DFT results

baddeleyite-type HfO2, Ir dopant on a Hf site (Ir_Hf) by DD-RSH-CAM (remark: a further charge may be stable) => lowest stable charge state -3 e
ferroelectric orthorhombic ZrO2, Rh dopant on a Zr site (Rh_Zr) by r2SCAN with HSE06 band edges => lowest stable charge state -3 e